DFT results

formula; symmetry; case; functional; electron affinity [eV]
rhombohedral Li2BiNbO6; R-3, no. 148; (11-20) facet, 5.3 Å film; HSE06@PBE; 5.43
tetragonal Al3PAs2; I-4m2, no. 119; (100) facet, 4.0 Å film; r2SCAN; 3.68